First-principles data

We ran GGA-PBEsol on tetragonal CuO (P42/mmc) (+2.4% axial strain along [001] at fixed cross-section) and found that its DOS near E_F (about ±0.2 eV) is 0.560 states/eV per atom, its ⟨v_F⟩ is 2.982 10⁵ m/s, its directionally averaged bare plasma frequency is 3.620 eV, its Drude plasma frequency for light polarized in the basal plane is 3.019 eV, its ω_p ∥ c is 4.593 eV and its ρ × λ (directional average) is 12.19 10⁻¹⁶ Ω m². We ran LDA on rhombohedral Zr4CN3 (R-3m) (at 9 GPa) and found that its DOS near E_F (about ±0.2 eV) is 0.281 states/eV per atom. When orthorhombic Pb2GeSn (Pmm2) (at 4.5 GPa) is calculated with LDA, the DOS near E_F (about ±0.2 eV) is 0.135 states/eV per atom. When NbCd2Ag (P4/mmm) is calculated with r²SCAN, the DOS near E_F (about ±0.2 eV) is 0.533 states/eV per atom, the ⟨v_F⟩ is 5.554 10⁵ m/s, the directionally averaged bare plasma frequency is 5.554 eV, the Drude plasma frequency for light polarized in the basal plane is 6.134 eV, the ω_p ∥ c is 4.156 eV and the ρ × λ (directional average) is 11.22 10⁻¹⁶ Ω m².